First-principles data

Within DD-r²SCANH, CsRbSn2F6 (Amm2) is found to have a calculated band-gap energy of 4.82 eV.
the scandium aluminum nitride ScAlN2 (P3m1, trigonal) ((0001)-plane biaxial strain: -2.4%) was studied in hybrid DFT (HSE06), where its calculated band-gap energy equals 4.14 eV.
the magnesium zinc nitride Mg2ZnN2 (I4/mmm, tetragonal) ((100)-plane biaxial strain: -1.2%) was studied in hybrid DFT (HSE06), where its calculated band-gap energy equals 1.18 eV.
the lithium indium telluride LiInTe2 (P-3m1, trigonal) was studied in DFT (LDA) (remark: doubtful: the gap is so narrow that the bands may be crossed or inverted), where its calculated band-gap energy equals 0.07 eV. Experiment gives LiInTe2 (chalcopyrite, I-42d) a band gap of 1.46 eV.